Computed values

Ti5Si3 [P63/mcm], La on Ti's site, the lowest of the inequivalent sites
functional: r²SCAN
magnetic moment of La: 0 μB
relaxation volume: 16.9 Å³
shortest La-Si distance: 2.77 Å
shortest La-Ti distance: 3.05 Å